{"compound": "HoIr2P2", "space_group": "P-3m1", "method": "DFT (r2SCAN)", "remark": "4f moments left out", "magnetic moment [μB/atom]": 0.00}
{"compound": "Hf5Pb2B8", "space_group": "R-3m", "method": "DFT (r2SCAN)", "magnetic moment [μB/atom]": 0.00}
{"compound": "NaSc5Ir4Au2", "space_group": "P4/mmm", "method": "DFT (r2SCAN)", "magnetic moment [μB/atom]": 0.00}
{"compound": "LiAl5Sb5I", "space_group": "Pmn21", "method": "HSEsol", "magnetic moment [μB/atom]": 0.00}
{"compound": "NbGe2", "space_group": "I4/mmm", "method": "DFT (r2SCAN)", "magnetic moment [μB/atom]": 0.00}
{"compound": "NdSbSiO6", "space_group": "P312", "method": "DFT (r2SCAN)", "remark": "4f moments left out", "magnetic moment [μB/atom]": 0.00}
{"compound": "BeGaSiN3", "space_group": "Cc", "method": "DFT (r2SCAN)", "magnetic moment [μB/atom]": 0.00}
{"compound": "ilmenite-type MnGeO3", "space_group": "R-3", "method": "r2SCAN+U+rVV10", "magnetic moment [μB/atom]": 0.00}